DSH predicts that AgAlSnSe4 in I-4 has a calculated lowest direct bandgap of 2.525 eV.
DFT-LDA predicts that CaGe3S4 in Pm (+2.4% biaxial strain in the (010) plane, other dimensions held) has a mean in-plane normal stress in the tension-positive convention of 1.945 GPa.